Within DFT (r2SCAN), Au2Ag2Ca7 (Imm2, No. 44) is found to have a bulk modulus K of 35 GPa.
Within DFT (r2SCAN), AgTa3S6 (P63/mcm) is found to have a bulk modulus K of 65 GPa.
Within DFT (r2SCAN), ZrNi2Si (P63/mmc, No. 194) is found to have a bulk modulus K of 187 GPa.
Ga6CoCa (P4/mmm, No. 123) was studied in DFT (r2SCAN), where its bulk modulus K equals 81 GPa.